Calculated properties

Task: estimate the r2SCAN meta-GGA result for the 193Ir Mössbauer effect in Ra2AmIrO6 (Fm-3m, No. 225).
Answer: chemical isomer shift of Ir relative to iridium metal -0.63 mm/s and electric quadrupole splitting at the iridium nucleus 0.00 mm/s

Task: estimate the r2SCAN meta-GGA result for the 193Ir Mössbauer effect in La4Ir2S (C2/m, No. 12).
Answer: chemical isomer shift of Ir relative to iridium metal 3.57 mm/s

Task: estimate the r2SCAN+rVV10 result for the 193Ir Mössbauer effect in NbIr2Te6 (C2/m, No. 12).
Answer: chemical isomer shift of Ir relative to iridium metal -0.58 mm/s

Task: estimate the r2SCAN meta-GGA result for the 193Ir Mössbauer spectrum of ScTiIrCu (F-43m).
Answer: chemical isomer shift of Ir relative to iridium metal 2.29 mm/s and electric quadrupole splitting at the iridium nucleus 0.00 mm/s

Q: What does r2SCAN meta-GGA give for the 193Ir Mössbauer effect in Ni6IrCu2 (C2/m, No. 12)?
A: The chemical isomer shift of Ir relative to iridium metal is 1.27 mm/s.

Task: estimate the r2SCAN meta-GGA result for the 193Ir Mössbauer effect in Y2Rh3IrSi4 (P-4m2, No. 115).
Answer: chemical isomer shift of Ir relative to iridium metal 0.18 mm/s

Q: What does r2SCAN+rVV10 give for the 193Ir Mössbauer spectrum of ScIrCl6 (C2)?
A: The chemical isomer shift of Ir relative to iridium metal is -2.00 mm/s.

Task: estimate the r2SCAN meta-GGA result for the 193Ir Mössbauer effect in Ca2IrGe2 (C2/m, No. 12).
Answer: chemical isomer shift of Ir relative to iridium metal -0.10 mm/s

Q: What does r2SCAN meta-GGA give for the 193Ir Mössbauer effect in Ti2RuIr (Fm-3m, No. 225)?
A: The chemical isomer shift of Ir relative to iridium metal is 1.51 mm/s and the electric quadrupole splitting at the iridium nucleus is 0.00 mm/s.

Q: What does r2SCAN meta-GGA give for the 193Ir Mössbauer spectrum of La2IrAu (R-3m)?
A: The chemical isomer shift of Ir relative to iridium metal is 3.64 mm/s.

Q: What does r2SCAN meta-GGA give for the 193Ir Mössbauer effect in Ir2CuInB (P4/mmm, No. 123)?
A: The chemical isomer shift of Ir relative to iridium metal is -0.91 mm/s.

Task: estimate the r2SCAN meta-GGA result for the 193Ir Mössbauer effect in LaIrAl4 (Cmcm, No. 63).
Answer: chemical isomer shift of Ir relative to iridium metal 1.14 mm/s

Task: estimate the r2SCAN meta-GGA result for the 193Ir Mössbauer spectrum of Ir2AuSn4 (R-3m).
Answer: chemical isomer shift of Ir relative to iridium metal -0.10 mm/s

Q: What does r2SCAN meta-GGA give for the 193Ir Mössbauer spectrum of Nb4Rh3Ir (Pmmm)?
A: The chemical isomer shift of Ir relative to iridium metal is 1.29 mm/s.

Q: What does r2SCAN meta-GGA give for the 193Ir Mössbauer spectrum of Zr2Ir2In (P4/mbm)?
A: The chemical isomer shift of Ir relative to iridium metal is 1.49 mm/s.

Q: What does r2SCAN meta-GGA give for the 193Ir Mössbauer effect in TiNiIrPt (Pmmm, No. 47)?
A: The chemical isomer shift of Ir relative to iridium metal is 0.67 mm/s.

Q: What does r2SCAN meta-GGA give for the 193Ir Mössbauer effect in NbMn4Ir (F-43m, No. 216)?
A: The chemical isomer shift of Ir relative to iridium metal is 0.18 mm/s.

Q: What does r2SCAN+rVV10 give for the 193Ir Mössbauer effect in Ca2LaIr (Cmcm, No. 63)?
A: The chemical isomer shift of Ir relative to iridium metal is 2.67 mm/s.

Q: What does r2SCAN meta-GGA give for the 193Ir Mössbauer effect in UIr3B2 (P6/mmm, No. 191)?
A: The chemical isomer shift of Ir relative to iridium metal is 0.16 mm/s.

Task: estimate the r2SCAN meta-GGA result for the 193Ir Mössbauer effect in Fe6IrSi (P4/mmm, No. 123).
Answer: chemical isomer shift of Ir relative to iridium metal 0.95 mm/s

Q: What does r2SCAN meta-GGA give for the 193Ir Mössbauer spectrum of ZrRhIrPt (Pmmm)?
A: The chemical isomer shift of Ir relative to iridium metal is 0.53 mm/s.

Q: What does r2SCAN meta-GGA give for the 193Ir Mössbauer effect in YRhIrGe2 (I-4m2, No. 119)?
A: The chemical isomer shift of Ir relative to iridium metal is -0.54 mm/s.

Task: estimate the r2SCAN meta-GGA result for the 193Ir Mössbauer effect in Hf3Rh2IrGa3 (P-62m, No. 189).
Answer: chemical isomer shift of Ir relative to iridium metal 0.30 mm/s

Q: What does r2SCAN meta-GGA give for the 193Ir Mössbauer effect in MgZrIr2 (P4/mmm, No. 123)?
A: The chemical isomer shift of Ir relative to iridium metal is 0.61 mm/s.

Q: What does r2SCAN meta-GGA give for the 193Ir Mössbauer effect in Sr4IrPd (C2/c, No. 15)?
A: The chemical isomer shift of Ir relative to iridium metal is 1.80 mm/s.

Task: estimate the r2SCAN meta-GGA result for the 193Ir Mössbauer effect in VRhIrZn (F-43m, No. 216).
Answer: chemical isomer shift of Ir relative to iridium metal 0.39 mm/s and electric quadrupole splitting at the iridium nucleus 0.00 mm/s

Task: estimate the r2SCAN meta-GGA result for the 193Ir Mössbauer effect in LaIrPtGa5 (Imm2, No. 44).
Answer: chemical isomer shift of Ir relative to iridium metal 0.43 mm/s

Task: estimate the r2SCAN meta-GGA result for the 193Ir Mössbauer effect in Nb5VIr2 (P-4m2, No. 115).
Answer: chemical isomer shift of Ir relative to iridium metal 1.76 mm/s

Task: estimate the r2SCAN meta-GGA result for the 193Ir Mössbauer effect in BaIrSnGe2 (I4mm, No. 107).
Answer: chemical isomer shift of Ir relative to iridium metal -0.16 mm/s

Task: estimate the r2SCAN meta-GGA result for the 193Ir Mössbauer effect in Ba2IrPdGe (P4/nmm, No. 129).
Answer: chemical isomer shift of Ir relative to iridium metal -0.52 mm/s

Task: estimate the r2SCAN meta-GGA result for the 193Ir Mössbauer effect in Sc4Rh3Ir (I4/mmm, No. 139).
Answer: chemical isomer shift of Ir relative to iridium metal 1.47 mm/s

Task: estimate the r2SCAN meta-GGA result for the 193Ir Mössbauer effect in ScIr3B4 (P63/m, No. 176).
Answer: chemical isomer shift of Ir relative to iridium metal 0.23 mm/s